Crystal & Symmetry & Theory & Remark & Average DOS within approximately ±0.2 eV of the Fermi level [states/eV per atom] & Mean magnitude of the group velocity on the Fermi surface [10⁵ m/s] \\
\hline
Ni1 Sr1 Zn2 & R3m & HSE06 & - & 0.432 & 7.035 \\
Ca2 Pt1 Sn1 & P4/mmm & rev-vdW-DF2 & doubtful & 0.337 & 8.341 \\